Simulation summary

formula, space group, system, theory, remark, result, experimental value
CdZnS2, R3m, on the lattice of CdZnSe2, DFT-PBEsol, -, calculated smallest direct gap 0.921 eV, -
Pb3Si3C2, "P3m1, #156", -, DFT-PBEsol, -, V/N 18.8 Å³ per atom, -
Cr2VAs2I2, "C2/m, #12", -1% biaxial strain in the (001) plane, DFT-PBEsol, -, V/N 22.1 Å³ per atom, -
Sr3ZrRuO7, "I4mm, #107", -, DFT-PBE, doubtful, electronic density of states near the Fermi level (within about 0.4 eV) 0.236 states/eV per atom, -
D03 Fe3Ga, -, on the lattice of Fe3Al, DFT-PBE, -, magnetization M 1.52 Bohr magnetons per atom, -
schafarzikite-type NiSb2O4, -, -, PBE+U, -, cell parameter a 8.499 Å; cell parameter along the c axis 6.058 Å, "a = 8.367, c = 5.922 Å (tetragonal)"
plumbous oxide, "Pmn21, #31", -1.6% biaxial strain in the (010) plane, rev-vdW-DF2, -, cell parameter a 3.472 Å; cell length b 6.127 Å; cell parameter along the c axis 3.514 Å; D_calc 9.917 g/cm³; average distance from each atom to its closest neighbor 2.253 Å; minimum first-shell distance around Pb 2.253 Å, unstrained PbO (phase not stated): density 9.3 g/cm³
WMoS3Se, "P3m1, #156", -3% biaxial strain in the (0001) plane, GLLB-SC, -, calculated smallest direct gap 2.153 eV, -
InBP2, "C2/m, #12", -, DFT-PBEsol, -, heat of formation -0.04 eV per atom, -
Ba3ZrTi2O9, "P4/mmm, #123", "-3.6% biaxial strain in the (001) plane, other dimensions held", WC, -, hole effective mass (harmonic mean over directions) 1.087 m_0, -
VSiC2, "P3m1, #156", -, DFT-PBEsol, -, heat of formation 0.03 eV per atom, -
Ti3B2Si, "P63/mmc, #194", +1.6% biaxial strain in the (0001) plane, DFT-PBE, -, V/N 13.4 Å³ per atom, -